Calculated properties

[HSE06] strontium magnesium silicide (SrMg3Si2) (Pn-3m, #224) (remark: doubtful: it includes the strain energy of another functional's geometry): formation energy referenced to the Fm-3m phases of Mg2Si and Sr2Si = 187.8 meV per atom